DFT results

Within RPBE//r2SCAN+rVV10, the reaction ZnEt2 → ZnEt* + Et* (dissociative adsorption) on clean (100) surface of MgO (slab model with a 1.41 nm² lateral cell) (remark: not checked against measurements) is found to have an adsorption energy before reaction (negative if bound) of 0.32 eV.